crystal; space group; system; functional; remark; result
Mn4Co11Ga5; R-3m; neutral Ga vacancy, site 6c at 0 0 0.3, Ga-rich; r²SCAN; ends as Co on Ga's site beside a vacancy of Co; ΔEf 1.8 eV
double perovskite PtMgLa2O6; -; missing La atom (v_La); HSE; -; "trap level Et − Ev (2-/3-) 0.79 eV; trap depth Ec − Et (2-/3-) 3.11 eV"
HfScCuS4; No. 74; N substituting for S (N_S), site 8h at 0 0.01 0.25; DD-RSH-CAM; -; "trap level Et − Ev (0/-) 0.01 eV; trap depth Ec − Et (0/-) 1.18 eV"
BaCuSF; P4/nmm; interstitial H, in the growth that favours it most; r²SCAN with HSE06 band edges; further charges may be stable; formation energy ΔEf with the Fermi level at the center of the bandgap 2.25 eV